Computed values

When trigonal Co<sub>5</sub>PtNi<sub>4</sub> (space group P3m1) is calculated with PET-OMat-S (machine-learned potential), the frequency of the lowest Γ-point optical mode (negative values denote imaginary frequencies) is 38.74 1/cm.